Computed values

* Bi$_{3}$SeS$_{3}$ in P2$_{1}$/m, No. 11: HSE06 with spin–orbit coupling intrinsic Seebeck coefficient at 300 K with DOS scattering -3 μV/K, intrinsic Seebeck coefficient at 600 K with DOS scattering 2 μV/K, intrinsic Seebeck coefficient at 900 K with DOS scattering 8 μV/K